Q: What does r2SCAN give for GaCoLa₂O₆ (R3̄, rhombohedral)?
A: The net spin moment is 0.00 μ_B/atom.

Q: What does r2SCAN give for MgLi₂SiO₄ (I4̄2m, tetragonal)?
A: The net spin moment is 0.00 μ_B/atom.